First-principles data

the second intermediate in the aqueous oxidation of the Ge-Si bond of Ge(OH)F2-SiH3 (a cluster model of SiGe) by peracetic acid (3 further explicit waters, etchant at 1 mol/L, multistep oxidation; at this point: with the bond broken and nothing in its place) was studied in B3LYP-D4/C-PCM, where its Ge(central)–Si(leaving) bond length equals 4.129 Å. the third transition state in the aqueous cleavage of the Ge-Si bond of GeH2(OH)-SiH3 (a cluster model of SiGe) by F⁻ with NH4⁺ (3 further explicit waters, etchant at 1 mol/L, its parts already together, associative path; at this point: H transfer) was studied in B3LYP-D4/C-PCM, where its Ge(central)–Si(leaving) bond length equals 4.168 Å and its magnitude of the unstable-mode frequency equals 937 cm⁻¹. TS2 of Ge-Si bond cleavage in the SiGe model cluster Ge(SiH<sub>3</sub>)<sub>3</sub>-SiH<sub>3</sub> under aqueous acid hydrolysis with H<sub>3</sub>O⁺ (3 further explicit waters, etchant at 1 mol/L, dissociative path; at this point: Ge-O forms) was studied in B3LYP-D4/C-PCM, where its Ge(central)–Si(leaving) bond length equals 3.437 Å, its magnitude of the unstable-mode frequency equals 109 cm⁻¹, its bond-forming Ge–O distance equals 2.625 Å and its bond angle between the attacking and departing groups equals 59 deg. Within B3LYP-D4/C-PCM, TS1 (aqueous Ge–Si cleavage by OH⁻, Ge(SiH<sub>3</sub>)(OH)<sub>2</sub>-SiH<sub>3</sub> cluster model of SiGe) (no further explicit waters, etchant at 1 mol/L, associative path; at this point: Ge-O forms and H transfer) is found to have a Ge(central)–Si(leaving) bond length of 2.401 Å, a magnitude of the unstable-mode frequency of 69 cm⁻¹, a bond-forming Ge–O distance of 2.787 Å and a bond angle between the attacking and departing groups of 80 deg. Within B3LYP-D4/C-PCM, the first intermediate in the aqueous oxidation of the Ge-Si bond of Ge(OH)F2-SiH3 (a cluster model of SiGe) by HO2⁻ (3 further explicit waters, etchant at 1 mol/L, multistep oxidation; at this point: adduct) is found to have a Ge(central)–Si(leaving) bond length of 2.399 Å. Within B3LYP-D4/C-PCM, the third intermediate in the aqueous oxidation of the Ge-Si bond of GeH(OH)2-SiH3 (a cluster model of SiGe) by H2O2 with HF (3 further explicit waters, etchant at 1 mol/L, its parts already together, multistep oxidation; at this point: with the bond broken and nothing in its place) is found to have a Ge(central)–Si(leaving) bond length of 5.971 Å.